Computed values

When tetragonal Cr-Ni-Pd compound CrNiPd6 (space group P4/mmm) is calculated with MACE-MPA-0 (machine-learned potential) (remark: not the ground state), the formation enthalpy is 0.0 eV atom⁻¹.
When PdNi5B2 (space group Immm) is calculated with HISS, the cell volume per atom is 10 Å3/atom.
When monoclinic lithium bismuth tantalum oxide LiBi4Ta3O14 (space group C2/c) is calculated with PBEsol, the bulk elastic modulus is 126 GPa.
We ran HSEsol on Y2Zn2Tl (space group P4/mbm) and found that its cell volume per atom is 22 Å3/atom.
When tetragonal Hf-Ru-Au compound Hf8Ru3Au (space group P4/mmm) is calculated with r2SCAN, the bulk elastic modulus is 152 GPa.
We ran PBEsol on tetragonal Be2Hg3SSe4 (space group I-4m2) and found that its formation enthalpy is -0.4 eV atom⁻¹.
When orthorhombic CoC4N2H4Cl2 (space group Cmmm) is calculated with rVV10, the formation enthalpy is -0.3 eV atom⁻¹.
We ran G0W0+BSE on hexagonal B2F3I3 (space group P-6) (P = 1 GPa) and found that its Eb^exc of the direct-exciton ground state is 1.796 eV and its index of refraction at 589 nm (excitons included) is 1.817.
When rhombohedral KTlMnSnI6 (space group R3) is calculated with LDA, the formation enthalpy is -1.1 eV atom⁻¹.
We ran r2SCAN on tetragonal Co-Cu compound Co5Cu4 (space group I4/mmm) and found that its volumetric mass density is 9.049 g cm⁻³, its average nearest-neighbour interatomic distance is 2.484 Å, its cell length a is 7.502 Å, its cell parameter along the c axis is 3.579 Å and its mean Cu-site bond distance (CN = 12) is 2.513 Å.
When BaMoPO6 (space group P312) is calculated with N12, the formation enthalpy is -2.2 eV atom⁻¹.
We ran r2SCAN on tetragonal W-Ru-Pt compound W2RuPt (space group P4/mmm) (remark: doubtful) and found that its density of states within about 0.2 eV of the Fermi energy is 0.443 states/eV per atom.